DFT results

We ran r²SCAN on an unrelaxed geometry taken from a crystal on gaseous Mo(C6H6)2 (from the crystal with space group Pa-3, 4 formula units per primitive cell, hypothetical packing copied from the Cr analogue) and found that its energy of the S = 1 state relative to the S = 0 state is 164 kJ/mol.